Calculations on monoclinic Ba$_2$Cu$_2$Te$_2$Se [No. 12] with PBEsol yield a volume of 31.8 A^3/atom. Calculations on orthorhombic Rh$_4$Cu$_3$Ag$_2$ [No. 44] with PBEsol yield a density of states within about 0.2 eV of the Fermi energy of 1.249 states/eV per atom. Calculations on TiAl3-type Pd$_3$In (-2% biaxial strain in the (001) plane) with MS2 yield a density of states within about 0.2 eV of the Fermi energy of 0.543 states/eV per atom and a mean Fermi velocity ⟨v$_F$⟩ of 5.219 10⁵ m/s. Calculations on cubic C$_{12}$O$_{12}$Ru$_4$S$_4$ [No. 217] (at 3 GPa) with rVV10 yield an effective mass of electrons of 2.67 m_e. Calculations on TaPt [Pmma] with AM05 yield a density of states within about 0.2 eV of the Fermi energy of 0.799 states/eV per atom and a mean Fermi velocity ⟨v$_F$⟩ of 3.943 10⁵ m/s. With HSE06, we obtain for rhombohedral Sc$_4$RuPd$_2$Zn [No. 166] a volume of 17.7 A^3/atom. With PBEsol, we obtain for tetragonal TaMn$_2$Ga [No. 123] (+3.6% biaxial strain in the (001) plane) a theoretical energy band gap of 0.00 eV. With PBEsol+SOC, we obtain for hexagonal Pd$_3$Fe [No. 194] a net magnetization of 1.04 μB/atom. Experiment gives Pd3Fe (Cu3Au type, Pm-3m) a saturation moment per atom of 1.09 μB (0 K, ordered state). With HSE06, we obtain for tetragonal Sc$_2$Ag$_2$Cu$_2$CdIn [No. 115] (remark: without LO-TO splitting) a maximum zone-center phonon frequency (no LO-TO splitting) of 216 cm-1. With optB88-vdW, we obtain for tetragonal Zr$_5$In$_2$Sn [No. 139] a theoretical energy band gap of 0.00 eV. Calculations on monoclinic ordered PbMg$_{0.5}$Zn$_{0.5}$Se$_2$ [No. 6] with HSE06 yield a volume of 31.3 A^3/atom. With HSE06, we obtain for monoclinic Pb$_7$S$_5$Se$_2$ [No. 12] a cell parameter a of 18.57 angstrom, a b of 4.262 angstrom, a c-axis lattice parameter of 10.44 angstrom, a mass density of 7.667 g/cm^3, a nearest-neighbor distance averaged over all atoms of 2.995 angstrom and a conventional-cell β of 112.0 degrees. With LDA, we obtain for AgIn3Sb2Te2 [P-4m2] (remark: doubtful: it includes the strain energy of another functional's geometry) an E$_f$ of -0.13 eV atom⁻¹. Calculations on tetragonal NbPdNO [No. 129] with PBEsol (remark: without LO-TO splitting) yield a maximum zone-center phonon frequency (no LO-TO splitting) of 610 cm-1. With r²SCAN, we obtain for HfMn2Cu3 [P4/mmm] (remark: doubtful) a maximum zone-centre phonon frequency ω$_{max}$ of the modelled cell of 235.3 cm-1. With SCAN+rVV10, we obtain for orthorhombic InAl$_3$PBi$_3$ [No. 25] (remark: doubtful: it includes the strain energy of another functional's geometry) an E$_f$ of -0.09 eV atom⁻¹.